Calculated properties

With SevenNet-0 (machine-learned potential), we obtain for the hafnium titanium tungsten silicide HfTiW2Si4 [Pmm2, no. 25] a formation enthalpy of -0.38 eV/atom.
With GGA-PBE, we obtain for Sr2NbTiO6 [I4/m] a formation enthalpy of -3.01 eV/atom.
With GGA-PBE, we obtain for As2In7P5 [C2, no. 5] (C2 ordering, 52% unlike pairs) (remark: doubtful: it includes the strain energy of another functional's geometry) a formation enthalpy of -0.25 eV/atom.
Calculations on AlInN2 [P4/nmm] with GGA-PBEsol (remark: doubtful: it includes the strain energy of another functional's geometry) yield a formation enthalpy of -0.42 eV/atom.
Calculations on the zinc tin sulfide ZnSnS2 [Imma, no. 74] with rev-vdW-DF2 yield a formation enthalpy of -0.39 eV/atom.
With SCAN, we obtain for the tin lead silicide Sn3Pb3Si2 [P3m1, no. 156] (remark: doubtful: it includes the strain energy of another functional's geometry) a formation enthalpy of 0.23 eV/atom.
Calculations on F2Fe2OS2Sr2 [I4/mmm, no. 139] with rSCAN (remark: doubtful: it includes the strain energy of another functional's geometry) yield a formation enthalpy of -2.37 eV/atom.
With PET-MAD-S 1.6 (machine-learned potential), we obtain for the titanium molybdenum sulfide TiMoS4 [P2/m, no. 10] (remark: doubtful: it includes the strain energy of another functional's geometry) a formation enthalpy of -1.08 eV/atom.
Calculations on a two-dimensional (2D) nanosheet of Cu2SeTe with GGA-PBEsol yield a formation enthalpy of -0.04 eV/atom.
With PET-MAD-S 1.6 (machine-learned potential), we obtain for the strontium cadmium fluoride SrCdF4 [P4/nmm, no. 129] a formation enthalpy of -3.38 eV/atom.
With MACE-MPA-0 (machine-learned potential), we obtain for the Li-Pt-Ag-Ga compound LiPtAgGa [F-43m, no. 216] a formation enthalpy of -0.44 eV/atom.
Calculations on NbWO5 [Amm2] with r²SCAN (remark: doubtful: it includes the strain energy of another functional's geometry) yield a formation enthalpy of -2.54 eV/atom.